- CrMnIr<sub>2</sub> intermetallic (P4/mmm): r2SCAN magnetic moment at the Cr site -2.73 μ_B, magnetic moment at the Mn site 3.31 μ_B
- Li3FeV(P2O7)2 (P1): r²SCAN+U magnetic moment at the Fe site 3.41 μ_B, magnetic moment at the V site 1.56 μ_B